[RPBE on rescaled rev-vdW-DF2 geometries] substitutional B at the Ta site 3.3 Å below the Si-terminated TaSi2(10-12) surface, relaxed B position: off-site (remark: the same calculation in rev-vdW-DF2 missed its lab check on pure metals; metastable, as the impurity lies lower away from the site): reaction energy of B-for-Ta substitution by BH3 gas, with 3/2 H2(g) and solid Ta as by-products = 2.91 eV
[r2SCAN+rVV10 on rescaled rev-vdW-DF2 geometries] substitutional F impurity at a lattice site 4.4 Å beneath the (111) surface of Ir (remark: the same calculation in rev-vdW-DF2 missed its lab check on pure metals): substitutional formation energy E_f (μ_F from gaseous HF minus 1/2 H2, μ_Ir from bulk solid Ir) = 4.63 eV
[BEEF-vdW on rescaled rev-vdW-DF2 geometries] N-substituted Rh(111) (one host atom replaced in the top layer), relaxed N position: off-site (remark: the same calculation in rev-vdW-DF2 missed its lab check on pure metals; metastable, as the impurity lies lower away from the site): reaction energy of N-for-Rh substitution by NH3 gas, with 3/2 H2(g) and solid Rh as by-products = 2.08 eV, energy change on moving the impurity to this site from an equivalent site 4.3 Å below the surface = -1.66 eV
[BEEF-vdW on rescaled rev-vdW-DF2 geometries] Al in place of one Nb atom 1.2 Å below the Si-terminated NbSi2(10-12) surface (remark: the same calculation in rev-vdW-DF2 missed its lab check on pure metals): E_f(Al_Nb) with respect to solid Al and Nb = 1.54 eV, energy change on moving the impurity to this site from an equivalent site 4.1 Å below the surface = -1.55 eV
[RPBE on rescaled rev-vdW-DF2 geometries] Ni in place of one Co atom 4.0 Å below the ferromagnetic Co(0001) surface (remark: the same calculation in rev-vdW-DF2 missed its lab check on pure metals): substitution energy (Ni taken from ferromagnetic solid Ni, Co returned to ferromagnetic solid Co) = -0.04 eV
[BEEF-vdW on rescaled rev-vdW-DF2 geometries] Ni in place of one Cu atom 1.0 Å below the Al-terminated θ-CuAl2(001) surface (remark: the same calculation in rev-vdW-DF2 missed its lab check on pure metals): formation energy of substitutional Ni with respect to elemental solid Cu and ferromagnetic bulk Ni = -1.05 eV, energy change on moving the impurity to this site from an equivalent site 3.5 Å below the surface = -0.02 eV
[rev-vdW-DF2] As substituting for one Si atom at a depth of 3.0 Å in Co/Si-terminated CoSi(100) (remark: this method missed its lab check on pure metals; the clean slab may be magnetic): reaction energy of As-for-Si substitution by AsH3 gas, with 3/2 H2(g) and solid Si as by-products = 0.48 eV
[r2SCAN+rVV10 on rescaled rev-vdW-DF2 geometries] substitutional Ag on one Si site 2.5 Å below the Si-terminated (112) surface of tetragonal MoSi2 (remark: the same calculation in rev-vdW-DF2 missed its lab check on pure metals): E_f(Ag_Si) with respect to solid Ag and Si = 3.05 eV, energy change on moving the impurity to this site from an equivalent site 4.4 Å below the surface = -0.16 eV